(10-10) face of β-Si3N4, initially adsorbate-free, following HF uptake of 6.8 molecules/nm², lateral cell area of 1.32 nm²
functional: r2SCAN+rVV10
remark: a rebuilt layer, which a real surface needn't reach; from a provisional projection
mean ICOHP of the intact Si–N back bonds before modification, for surface Si bonded to 1 F of the added atoms: -8.71 eV
mean ICOHP of remaining silicon–nitrogen back bonds after the modification at surface Si attached to 1 added F: -8.40 eV

AlN(10-10), with one NH2 on each top Al and one H on each top N, after replacing 2.2 NH2 per nm² by Cl, lateral cell area of 0.93 nm²
functional: r2SCAN+rVV10
remark: from a provisional projection
mean ICOHP of the intact Al–N back bonds before modification, for surface Al bonded to 1 Cl of the added atoms: -5.41 eV
mean ICOHP of remaining aluminum–nitrogen back bonds after the modification at surface Al attached to 1 added Cl: -5.56 eV

H-covered TiN(100) at a coverage of 2.8 H atoms/nm², starting from the clean surface, lateral cell area of 0.71 nm²
functional: r2SCAN+rVV10
remark: from a provisional projection
mean ICOHP of the intact Ti–N back bonds before modification, for surface Ti bonded to 1 H of the added atoms: -3.52 eV
mean ICOHP of remaining titanium–nitrogen back bonds after the modification at surface Ti attached to 1 added H: -3.05 eV

initially bare cubic TaN(100), after replacing 7.8 N per nm² by O, 0.77 nm² cell
functional: r2SCAN+rVV10
remark: a rebuilt layer, which a real surface needn't reach; from a provisional projection; the starting surface has a lower form
mean ICOHP of the intact Ta–N back bonds before modification, for surface Ta bonded to 1 O of the added atoms: -3.91 eV
mean ICOHP of remaining tantalum–nitrogen back bonds after the modification at surface Ta attached to 1 added O: -4.52 eV